Computed values

Within PBE, a two-dimensional crystal of copper(II) chloride (in-plane εxx = εyy = +1%) is found to have a maximum site-projected spin moment of 0.490 μ_B.

Ba2LaNbO6 (space group C2/m, no. 12) (under biaxial strain of -3.6% in the (001) plane) was studied in PW91, where its orientationally averaged effective hole mass (harmonic average) equals 2.090 m0.